With DFT-HSE06, we obtain for a Sc interstitial defect (Sc_i) in diamond cubic Si in Fd-3m (charge 0, spin 3/2, about Td symmetry, nucleus: Si with 4 Si at 2.32 to 2.45 Å and 1 Sc at 2.51 Å, 2.51 Å from the atom with the most spin, mean of 4 alike) (remark: the ground state is unsure; sensitive to the k-mesh; the isotropic part lacks core polarization) a smallest-magnitude principal value of the ²⁹Si hyperfine tensor of -18.2 MHz, a middle principal silicon-29 HFC value by magnitude of -18.2 MHz and a largest-magnitude principal value of the ²⁹Si hyperfine tensor of -22.1 MHz.
With DFT-HSE06, we obtain for the F–P complex (FO–PSi) in α-quartz SiO2 in P3221 (charge -1, spin 1/2, about C1 symmetry, nucleus: Si with 4 O at 1.59 to 1.63 Å, 4.38 Å from the atom with the most spin) (remark: this charge is never the stable one; the isotropic part lacks core polarization) a smallest-magnitude principal value of the ²⁹Si hyperfine tensor of -34.5 MHz, a middle principal silicon-29 HFC value by magnitude of -34.5 MHz and a largest-magnitude principal value of the ²⁹Si hyperfine tensor of -39.1 MHz.
With DFT-HSE06, we obtain for a vacancy of N next to interstitial H in beta-Si3N4 in P63/m (charge -3, spin 1/2, on the N site with 3 Si at a mean 1.74 Å, about Cs symmetry, nucleus: Si with 3 N at 1.83 Å and 1 Si at 2.38 Å, 2.38 Å from the atom with the most spin, mean of 2 alike) (remark: the isotropic part lacks core polarization) a smallest-magnitude principal value of the ²⁹Si hyperfine tensor of -52.1 MHz, a middle principal silicon-29 HFC value by magnitude of -57.4 MHz and a largest-magnitude principal value of the ²⁹Si hyperfine tensor of -114 MHz.
Calculations on the B–O complex (B_C–O_i) in 4H-SiC in P63mc (4H polytype, charge +2, spin 1/2, on the quasi-cubic site of C, about Cs symmetry, nucleus: Si with 4 C at 1.85 to 1.89 Å, 4.46 Å from the atom with the most spin, mean of 2 alike) with DFT-HSE06 (remark: the isotropic part lacks core polarization) yield a smallest-magnitude principal value of the ²⁹Si hyperfine tensor of -3.37 MHz, a middle principal silicon-29 HFC value by magnitude of -3.56 MHz and a largest-magnitude principal value of the ²⁹Si hyperfine tensor of -10.2 MHz.
Calculations on a Ti atom occupying a Si lattice site (TiSi) in Si2N2O in Cmc21 (charge -1, spin 1/2, about C1 symmetry, nucleus: Si with 1 O at 1.63 Å and 3 N at 1.67 to 1.74 Å, 3.02 Å from the atom with the most spin) with DFT-HSE06 (remark: the isotropic part lacks core polarization) yield a smallest-magnitude principal value of the ²⁹Si hyperfine tensor of -12.3 MHz, a middle principal silicon-29 HFC value by magnitude of -12.6 MHz and a largest-magnitude principal value of the ²⁹Si hyperfine tensor of -16.0 MHz.